Compound & Symmetry & System & Functional & Result \\
\hline
NaY$_{2}$Al$_{7}$C$_{7}$ & P6$_{3}$/mmc & - & DFT-r2SCAN & ΔE$_{f}$ -0.35 eV/atom \\
TlRhTe$_{2}$ & P6$_{3}$/mmc & non-spin-polarized & r2SCAN+rVV10 & theoretical band-gap energy 0.00 eV \\
SnGe$_{25}$Si$_{14}$ & P$\bar{4}$ & - & DFT-r2SCAN & density 4.38 g/cm3; energy relative to competing phases 18 meV/atom; cohesive energy E$_{c}$ 4.12 eV/atom \\
Ca$_{2}$Sc$_{2}$O$_{5}$ & Pnma & - & DFT-HSE06 & theoretical band-gap energy 5.33 eV \\
CaP$_{2}$O$_{6}$N$_{2}$H$_{6}$ & P$\bar{3}$ & - & DFT-HSE06 & theoretical band-gap energy 7.40 eV \\
KBiS2 & C2/c & - & DFT-PBEsol & static permittivity ε$_{s}$ in the screened Coulomb potential of a point charge 14.2 \\
Nd$_{6}$O$_{7}$Se$_{2}$ (01$\bar{1}$3) & P$\bar{3}$m1 & - & DFT-r2SCAN & surface energy σ 0.72 J/m² \\
BaAuC$_{6}$ & R$\bar{3}$m & - & r2SCAN+rVV10 & magnetic moment per atom 0.00 μB per atom \\
AcCuAs2 & Imm2 & - & r2SCAN+rVV10 & shear modulus G 47 GPa; elastic modulus 117 GPa \\
Mg$_{4}$Zn$_{4}$Sn$_{7}$As$_{16}$ & P$\bar{4}$ & - & r2SCAN+rVV10 & magnetic moment per atom 0.00 μB per atom \\
AcSi$_{2}$ (103) & I4$_{1}$/amd & - & r2SCAN+rVV10 & surface energy σ 0.94 J/m² \\
CuZn$_{2}$ScO$_{4}$ & P$\bar{3}$m1 & Li dopant on a Zn site (Li$_{Zn}$) & the study of a defect (r2SCAN+rVV10, against HSE06's band edges) & formation energy of the dopant with the Fermi level at midgap -0.06 eV \\